Simulation summary

tetragonal HfPt5Zn intermetallic (P4/mmm, #123) by r²SCAN => net magnetic moment μ 0.0 μB per atom
tetragonal HfNi3 intermetallic (I4/mmm, #139) by r²SCAN, from the Fermi surface => mean intraband plasma frequency 2.97 eV